Computed values

OFR2 run on K2PdS2 (#71) finished: calculated band gap Eg = 1.1 eV
PBEsol run on Cd3STe2 (P1) (remark: doubtful: the gap is so narrow that the bands may be crossed or inverted) finished: calculated band gap Eg = 0.1 eV
HSE06 run on TiNiPt2AlGa (#25), ordering with Pmm2 symmetry, 100% of pairs unlike finished: calculated band gap Eg = 0.0 eV
PBEsol+DMFT run on Ta5Mo3 (P4/mmm) finished: calculated band gap Eg = 0.0 eV
r2SCANh run on Ca2MnSbO6 (#12), +2.4% [001]/[010] shear strain (remark: not the ground state) finished: calculated band gap Eg = 2.0 eV
HSE06 run on BeCdHgSe3 (#156) finished: calculated band gap Eg = 1.2 eV
GW (G0W0@PBEsol) run on beta-acetonitrile (C2H3N), at a pressure of 2 GPa finished: calculated band gap Eg = 9.8 eV
DD-RSH-CAM run on BaNa2GeSSe3 (Cm), +2% biaxial strain in the (001) plane, other dimensions held finished: calculated band gap Eg = 3.5 eV
B3LYP run on Zn3InAlSe6 (#146) finished: calculated band gap Eg = 2.6 eV
PBEsol+DMFT run on CrAs2 (#36) finished: calculated band gap Eg = 0.0 eV
AM05 run on ZrPtGe (#62), +0.5% equibiaxial strain in (001) finished: calculated band gap Eg = 0.0 eV
rSCAN run on V3RhPt4 (#38), at a pressure of 16 GPa finished: calculated band gap Eg = 0.0 eV
r2SCAN run on Ag2SiS3 (#14), uniaxial strain ∥ [010]: +3%, transverse dimensions constant finished: calculated band gap Eg = 1.8 eV
r2SCAN run on CdSnO3 (#148), in the MgSnO3 lattice finished: calculated band gap Eg = 2.5 eV [experiment: unstrained CdSnO3 (ilmenite, R-3): band gap = 3.07 eV]
LC-ωPBE run on HfTiFe3Sb2 (#8), ordered variant in Cm finished: calculated band gap Eg = 6.0 eV
HSE06 run on Mg4PdZn2 (#166), in the Mg4PdAu2 lattice finished: calculated band gap Eg = 0.0 eV